## InTlS$_2$ (space group Fd-3m)
r²SCAN+rVV10 results
bulk modulus: 62 GPa
G: 24 GPa
E: 64 GPa

## RuAl2 (space group I4/mmm)
r2SCAN results
bulk modulus: 185 GPa
G: 139 GPa
E: 333 GPa

## ZrVSi (space group P4/nmm)
r2SCAN results
bulk modulus: 163 GPa
G: 78 GPa
E: 202 GPa